We ran HSE06 + one-dimensional multiphonon theory on interstitial C in diamond-cubic Ge [Fd-3m] (net spin 1 μB at charge +1 and 0 μB at charge 0) (remark: the spin is unsure; from an extrapolated curve; such values missed their lab check badly, and real capture can be far faster) and found that its direct multiphonon hole capture cross-section at 300 K, charge state 0 is 6.3e-15 cm², its direct multiphonon hole capture cross-section at 150 K, charge state 0 is 1.2e-14 cm², its direct multiphonon hole capture cross-section at 450 K, charge state 0 is 4.3e-15 cm², its Cp (300 K, direct multiphonon capture, defect charge q = 0 before capture) is 1.2e-07 cm³/s and its activation energy of the hole capture cross section near 300 K for charge state 0 is -0.02 eV.